Simulation summary

α-alumina, germanium–zirconium complex (Ge_Al–Zr_Al), charge -1, spin 1/2, about C3 symmetry, nucleus: Zr with 6 O at 2.01 to 2.18 Å, part of the defect, 2.68 Å from the atom with the most spin / HSE06 (remark: the isotropic part is numerically unsure by about 3 MHz; the isotropic part lacks core polarization) / principal ⁹¹Zr hyperfine value (smallest in size): -19.8 MHz / principal ⁹¹Zr hyperfine value (middle in size): -19.8 MHz / principal ⁹¹Zr hyperfine value (largest in size): -43.1 MHz
monoclinic ZrO2 [P21/c], Nb on Zr's site, charge -1, spin 1, about C1 symmetry, nucleus: Zr with 7 O at 2.07 to 2.26 Å, 3.43 Å from the atom with the most spin / HSE06 (remark: hardly checked against measurements for such a metal; the isotropic part is numerically unsure by about 3 MHz; the isotropic part lacks core polarization) / principal ⁹¹Zr hyperfine value (smallest in size): -3.11 MHz / principal ⁹¹Zr hyperfine value (middle in size): -3.59 MHz / principal ⁹¹Zr hyperfine value (largest in size): -3.88 MHz
ordered Hf0.5Zr0.5O2 [Pc, monoclinic], lanthanum–yttrium complex (La_Hf–Y_Hf), polar orthorhombic phase, Hf and Zr in alternate (001) planes, charge -1, spin 1/2, about C1 symmetry, nucleus: Zr with 7 O at 2.04 to 2.30 Å, 4.04 Å from the atom with the most spin / HSE06 (remark: this charge is never the stable one; the isotropic part is numerically unsure by about 3 MHz; the isotropic part lacks core polarization) / principal ⁹¹Zr hyperfine value (smallest in size): -9.76 MHz / principal ⁹¹Zr hyperfine value (middle in size): -10.1 MHz / principal ⁹¹Zr hyperfine value (largest in size): -25.9 MHz